Calculated properties

Formula & Symmetry & Case & Functional & Calculated VBM–CBM gap [eV] & experiment \\
\hline
lutetium hafnate (Lu2Hf2O7) & #12 & - & GW (G0W0@r2SCAN) & 6.4 & - \\
tetragonal scheelite bismuth vanadium tetraoxide & - & on the r2SCAN structure & evGW0 & 3.6 & - \\
Ti3TeCl7 & #156 & - & HSE06 & 2.3 & - \\
CdSn0.9Si0.1As2 & #122 & randomly substituted solid solution & HSE06 & 0.4 & - \\
RbCd2F6 & P-31m & - & HSE06 & 0.3 & - \\
rutile (titanium(IV) oxide) & - & on the r2SCAN structure & evGW0 & 3.6 & band gap 3.0 eV (rutile, bulk) \\
silver orthovanadate (Ag3VO4) & #15 & on the r2SCAN structure & G0W0@PBE & 1.9 & - \\
CaCr4O8 & R-3m & - & HSE06 & 0.6 & - \\
Cu3NiF6 & #2 & - & HSE06 & 0.1 & - \\
half-Heusler ThNiSn & - & - & GW (G0W0@r2SCAN) & 0.6 & - \\
La2N2S & #15 & - & GW (G0W0@r2SCAN) & 1.3 & - \\
Rh2SbO6 & #136 & - & HSE06 & 0.7 & - \\